Computed values

amorphous indium zinc oxide with an atomic In:Zn ratio of 5:1, O atom (neighbours In at 2.14 Å (which has 6 O), In at 2.16 Å (6 O), In at 2.17 Å (5 O), In at 2.21 Å (5 O); 3.04 Å from the defect) at an O vacancy (charge 0; the missing O was bonded to 3 In; nearest metals In at 2.3 Å, In at 2.3 Å, In at 2.4 Å, In at 2.8 Å and In at 3.2 Å) | HSE06 ΔSCF on r2SCAN geometries (remark: not checked against measurements; a learned potential made the glass) | E_B(O 1s) − ⟨E_B(O 1s, defect-free film)⟩: 0.21 eV
amorphous indium gallium oxide with an atomic In:Ga ratio of 2:1, O atom (of those within 4 Å) whose 1s level changes most at an O vacancy (charge +2) | HSE06 ΔSCF on r2SCAN geometries (remark: not checked against measurements; a learned potential made the glass; without the cell's charged background, about 0.2 eV higher per unit of positive charge; some sites aren't minima in HSE06; some sites include a lasting rearrangement of the glass) | ΔBE(O 1s) vs. the defect-free film's O mean, avg. of the 6 sites bonded to 3 In + 1 Ga: 0.13 eV | ΔBE(O 1s) vs. the defect-free film's O mean, avg. of the 4 sites bonded to 1 In + 2 Ga: 0.66 eV
Si4O5N2 on Si(001), O atom (bonded to 2 Si at 1.64 to 1.65 Å with an angle of 153°; 2.5 Å from the defect's centre; 4.4 Å into the amorphous Si4O5N2 from the other interface) at a Si dangling bond (backed by two N and one O) with added OH (charge 0; 4.2 Å into the amorphous Si4O5N2 from the interface) in a stack | PBEsol ΔSCF on HSE06 geometries (remark: atoms' shifts narrowly missed their lab check; one small model of the interface) | core-level shift (CLS) of O 1s from its mean binding energy inside the pristine (defect-free) amorphous Si4O5N2: 0.36 eV | initial-state component of the O 1s binding-energy shift, referenced to the average peak position inside the pristine a-Si4O5N2: 0.40 eV | screening contribution to the O 1s binding-energy shift with respect to the average inside the a-Si4O5N2 without the defect: -0.04 eV
amorphous Si3N4 with 4.3 NH2 and 4.3 NH per nm², O atom (in C11H20O2; bonded to C, and to Si of the surface; accepting an H bond from O) of reacted 2,2,6,6-tetramethyl-3,5-heptanedione (enol) (inserted into a surface Si-N bond), coverage 0.43 per nm² | HSE06 ΔSCF on r2SCAN+rVV10 geometries (remark: not checked against measurements; one small patch, and a learned potential made the glass; the surface is metastable, as it has a lower form; other products may be lower) | core-level O 1s binding-energy shift (relative to O bonded to C in gaseous Hthd): -1.31 eV
a-HfO2 on a-SiO2, O atom (bonded to 2 Si at 1.59 to 1.64 Å with an angle of 124°; 2.7 Å from the defect's centre; 2.2 Å into the amorphous SiO2 from the interface) at an O vacancy with added 2 F (charge 0; 0.5 Å into the amorphous HfO2 from the interface) in a stack | r2SCAN ΔSCF on HSE06 geometries (remark: atoms' shifts narrowly missed their lab check; one small model of the interface; includes a wider rearrangement of the stack) | O 1s CLS vs. the same atom with the defect absent: 0.62 eV
amorphous In-Ga-Zn oxide (In:Ga:Zn = 2:3:1), O atom (neighbours Ga at 1.82 Å (which has 4 O), Ga at 1.84 Å (4 O), In at 2.25 Å (6 O)), defect-free, quenched sample 3 | r2SCAN ΔSCF (remark: not checked against measurements; a learned potential made the glass) | E_B(O 1s) − ⟨E_B(O 1s, defect-free film)⟩: 0.04 eV
amorphous mixed oxide of indium, gallium and zinc in the atomic proportions 4:2:3, O atom (of a hydroxyl; neighbours Zn at 1.99 Å (which has 4 O), In at 2.24 Å (4 O), In at 2.44 Å (6 O); H at 0.973 Å; 0.97 Å from the defect) at interstitial H (charge -1; as a hydroxyl; nearest metals Zn at 2.4 Å, In at 2.7 Å, In at 2.8 Å, In at 2.8 Å and Ga at 3.4 Å) | r2SCAN ΔSCF (remark: a learned potential made the glass; it may ionize in a larger cell; metals trap two of the electrons, and in HSE06 such forms are almost never as stable as charge +1; includes a lasting rearrangement of the glass; without the cell's charged background, about 0.2 eV higher per unit of positive charge) | E_B(O 1s) − ⟨E_B(O 1s, defect-free film)⟩: 2.08 eV
amorphous mixed oxide of indium, gallium and zinc in the atomic proportions 2:1:3, O atom (of those within 4 Å) whose 1s level changes most at an O vacancy holding one H (charge +1) | LAK ΔSCF on r2SCAN geometries (remark: not checked against measurements; a learned potential made the glass; without the cell's charged background, about 0.2 eV higher per unit of positive charge; some sites include a lasting rearrangement of the glass) | average O 1s chemical shift from the mean oxygen binding energy in the defect-free film (21 sites): 0.10 eV | lowest O 1s core-level shift among 21 sites, relative to the mean O 1s binding energy of the defect-free film: -0.77 eV | O 1s core-level shift (CLS) from the mean O 1s BE of the defect-free film, maximum across 21 sites: 0.75 eV
amorphous HfO2 on amorphous InGaZn4O7, O atom (bonded to 3 Hf at 2.02 to 2.38 Å and 1 Zn at 2.04 Å; 1.4 Å from the defect's centre; 3.5 Å into the amorphous HfO2 from the interface) at an O vacancy (charge +2; 3.1 Å into the amorphous HfO2 from the interface) in a stack | HSE06 ΔSCF (remark: atoms' shifts narrowly missed their lab check; one small model of the interface; includes a wider rearrangement of the stack) | core-level shift (CLS) of O 1s from its mean binding energy inside the pristine (defect-free) amorphous HfO2: 0.95 eV
amorphous In-Ga-Zn oxide (In:Ga:Zn = 1:1:2), O atom (neighbours Ga at 1.77 Å (which has 4 O), Zn at 1.92 Å (3 O), Zn at 2.01 Å (3 O); 2.58 Å from the defect) at interstitial H (charge -1; as H on metal; nearest metals Zn at 1.7 Å, Zn at 1.8 Å, Zn at 2.8 Å, Zn at 3.0 Å and In at 3.0 Å) | LAK ΔSCF on r2SCAN geometries (remark: not checked against measurements; a learned potential made the glass; usually not the lowest form at this charge; without the cell's charged background, about 0.2 eV higher per unit of positive charge) | E_B(O 1s) − ⟨E_B(O 1s, defect-free film)⟩: -0.91 eV
amorphous HfO2 on amorphous In2O3, O atom (bonded to 4 Hf at 2.05 to 2.64 Å; 3.0 Å from the defect's centre; 5.6 Å into the amorphous HfO2 from the other interface) at an O vacancy with added F (charge +1; 5.5 Å into the amorphous HfO2 from the interface) in a stack | r2SCAN ΔSCF on HSE06 geometries (remark: atoms' shifts narrowly missed their lab check; one small model of the interface) | O 1s CLS vs. the same atom with the defect absent: 0.22 eV
amorphous Al2O3 on monolayer MoS2, O atom (bonded to 1 S at 1.51 Å and 1 Al at 1.94 Å with an angle of 146°; 0.0 Å from the defect's centre; 0.1 Å into the amorphous Al2O3 from the interface) at an O dangling bond (backed by two Al) (charge +1; 0.1 Å into the amorphous Al2O3 from the interface) in a stack | HSE06 ΔSCF on HSE06+D3(BJ) geometries (remark: atoms' shifts narrowly missed their lab check; one small model of the interface; includes a wider rearrangement of the stack; atoms move off their sites; the defect has rebonded away from its first site) | O 1s CLS vs. the same atom with the defect absent: 0.42 eV
amorphous Ga-Zn oxide (Ga:Zn = 1:1), O atom (of a hydroxyl; neighbours Zn at 1.96 Å (which has 3 O), Zn at 2.13 Å (4 O), Zn at 2.25 Å (4 O); H at 0.984 Å; 0.98 Å from the defect) at an O vacancy holding two H (charge +2; as one H on metal and a hydroxyl; the missing O was bonded to 1 Ga and 2 Zn; nearest metals Ga at 1.7 Å, Zn at 2.1 Å, Zn at 2.1 Å, Zn at 2.9 Å and Zn at 3.8 Å) | HSE06 ΔSCF on r2SCAN geometries (remark: a learned potential made the glass; without the cell's charged background, about 0.2 eV higher per unit of positive charge) | E_B(O 1s) − ⟨E_B(O 1s, defect-free film)⟩: 1.71 eV
amorphous indium zinc oxide with an atomic In:Zn ratio of 1:5, O atom (neighbours Zn at 1.93 Å (which has 4 O), Zn at 1.97 Å (4 O), Zn at 2.03 Å (4 O), In at 2.14 Å (5 O); 2.63 Å from the defect) at interstitial H (charge -1; as H on metal; nearest metals In at 1.8 Å, Zn at 1.8 Å, Zn at 2.8 Å, Zn at 2.9 Å and Zn at 3.0 Å) | LAK ΔSCF on r2SCAN geometries (remark: not checked against measurements; a learned potential made the glass; usually not the lowest form at this charge; without the cell's charged background, about 0.2 eV higher per unit of positive charge) | E_B(O 1s) − ⟨E_B(O 1s, defect-free film)⟩: -0.22 eV
GaN(0001)–Al2O3 interface structure, O atom (bonded to 1 H at 0.97 Å and 2 Al at 1.81 to 1.89 Å; bonded to the added H; 3.1 Å into the amorphous Al2O3 from the interface at the Ga face (0001) of GaN) at an O vacancy with added H (charge +3; 2.7 Å into the amorphous Al2O3 from the interface at the Ga face (0001) of GaN) in a stack | HSE06 ΔSCF (remark: atoms' shifts narrowly missed their lab check; one small model of the interface; the glass has partly ordered; includes a wider rearrangement of the stack; atoms move off their sites; the passivant doesn't stay bonded at the defect) | O 1s CLS vs. the same atom with the defect absent: 3.97 eV
OH-terminated α-Al2O3(0001) with terminal and bridging OH densities of 5.1 and 5.1 nm⁻², respectively, O atom (bonded to H and C; accepting an H bond from O, donating an H bond to O) of intact adsorbed acetic acid, adsorbed at a surface density of 0.73 × 10¹⁴ per cm² | HSE06 ΔSCF on r2SCAN+rVV10 geometries (remark: not checked against measurements; a bond of the surface opens) | O 1s BE shift (ref. O bound to H and C in AcOH gas): -0.10 eV
amorphous In-Ga-Zn oxide (In:Ga:Zn = 3:2:1), O atom (neighbours Ga at 1.89 Å (which has 4 O), Ga at 1.93 Å (3 O), Zn at 2.02 Å (5 O), In at 2.35 Å (5 O); 2.51 Å from the defect) at an O vacancy holding one H (charge +1; as H on metal; the missing O was bonded to 2 In, 1 Ga and 1 Zn; nearest metals Ga at 1.9 Å, Zn at 2.1 Å, In at 2.3 Å, In at 2.7 Å and In at 3.2 Å) | r2SCAN ΔSCF (remark: not checked against measurements; a learned potential made the glass; without the cell's charged background, about 0.2 eV higher per unit of positive charge) | E_B(O 1s) − ⟨E_B(O 1s, defect-free film)⟩: 0.44 eV
Al2O3 on Si(001), O atom (bonded to 3 Al at 1.76 to 1.99 Å; 2.4 Å from the defect's centre; 5.1 Å into the amorphous Al2O3 from the interface) at an O vacancy (charge 0; 6.7 Å into the amorphous Al2O3 from the interface) in a stack | HSE06 ΔSCF (remark: atoms' shifts narrowly missed their lab check; one small model of the interface; includes a wider rearrangement of the stack) | O 1s CLS vs. the same atom with the defect absent: 0.06 eV
α-cristobalite SiO2(101) with 4.9 OCH3 per nm², O atom (in HO2; bonded to H and O; donating an H bond to O) of reacted O2 (turned into HO2 (with H from the slab, on C)), coverage 0.61 per nm² | HSE06 ΔSCF on r2SCAN+rVV10 geometries (remark: not checked against measurements; other products may be lower; less sure, as electrons probably drifted into a level that the hole pulls down) | shift in O 1s core ionisation energy relative to oxygen attached to 2 H in H2O gas: -1.60 eV
a-Al2O3 on a-SiO2, O atom (bonded to 2 Si at 1.73 to 1.77 Å and 1 Al at 1.81 Å; 3.3 Å from the defect's centre; 1.4 Å into the amorphous SiO2 from the interface) at an O vacancy with added H (charge +3; 0.6 Å into the amorphous Al2O3 from the interface) in a stack | PBEsol ΔSCF on HSE06 geometries (remark: atoms' shifts narrowly missed their lab check; one small model of the interface; includes a wider rearrangement of the stack; atoms move off their sites; the passivant doesn't stay bonded at the defect) | O 1s CLS vs. the same atom with the defect absent: 3.64 eV | initial-state term of ΔE_B(O 1s) relative to the same atom in the defect-free model: 3.50 eV | core-hole screening contribution to the O 1s shift with respect to the same atom in the absence of the defect: 0.14 eV
amorphous In-Zn oxide (In:Zn = 2:1), O atom (neighbours In at 2.06 Å (which has 5 O), In at 2.12 Å (5 O), In at 2.20 Å (6 O); 2.85 Å from the defect) at interstitial H (charge -1; as H on metal; nearest metals In at 2.0 Å, In at 2.1 Å, In at 2.8 Å, In at 3.0 Å and Zn at 3.0 Å) | HSE06 ΔSCF on r2SCAN geometries (remark: not checked against measurements; a learned potential made the glass; usually not the lowest form at this charge; includes a lasting rearrangement of the glass; without the cell's charged background, about 0.2 eV higher per unit of positive charge) | E_B(O 1s) − ⟨E_B(O 1s, defect-free film)⟩: -0.44 eV
amorphous indium zinc oxide with an atomic In:Zn ratio of 1:3, O atom (of a hydroxyl; neighbours Zn at 2.05 Å (which has 4 O), In at 2.23 Å (6 O), In at 2.27 Å (4 O); H at 0.974 Å; 0.97 Å from the defect) at interstitial H (charge -1; as a hydroxyl; nearest metals In at 2.6 Å, Zn at 2.7 Å, In at 2.7 Å, Zn at 2.9 Å and Zn at 2.9 Å) | HSE06 ΔSCF on r2SCAN geometries (remark: a learned potential made the glass; it may ionize in a larger cell; metals trap two of the electrons, and in HSE06 such forms are almost never as stable as charge +1; includes a lasting rearrangement of the glass; without the cell's charged background, about 0.2 eV higher per unit of positive charge) | E_B(O 1s) − ⟨E_B(O 1s, defect-free film)⟩: 1.48 eV
a-Al2O3 on a-InGa3Zn2O8, O atom (bonded to 2 Al at 1.77 to 1.78 Å and 1 Ga at 1.83 Å; 2.4 Å from the defect's centre; 0.2 Å into the amorphous Al2O3 from the interface) at an O vacancy (charge 0; 1.9 Å into the amorphous Al2O3 from the interface) in a stack | PBEsol ΔSCF on HSE06 geometries (remark: atoms' shifts narrowly missed their lab check; one small model of the interface) | O 1s CLS vs. the same atom with the defect absent: 0.25 eV | initial-state term of ΔE_B(O 1s) relative to the same atom in the defect-free model: 0.38 eV | core-hole screening contribution to the O 1s shift with respect to the same atom in the absence of the defect: -0.13 eV
amorphous indium gallium oxide with an atomic In:Ga ratio of 1:5, O atom (of a hydroxyl; neighbours Ga at 1.99 Å (which has 5 O), Ga at 1.99 Å (4 O), Ga at 2.03 Å (5 O); H at 0.998 Å; 1.0 Å from the defect) at an O vacancy with two H 4.2 and 7.2 Å away (charge +2; as one H on metal and a hydroxyl; the missing O was bonded to 3 Ga; the metals nearest to the vacant site are Ga at 1.9 Å, Ga at 2.2 Å, Ga at 2.3 Å, Ga at 3.0 Å and Ga at 3.0 Å) | LAK ΔSCF on r2SCAN geometries (remark: a learned potential made the glass; without the cell's charged background, about 0.2 eV higher per unit of positive charge) | E_B(O 1s) − ⟨E_B(O 1s, defect-free film)⟩: 2.16 eV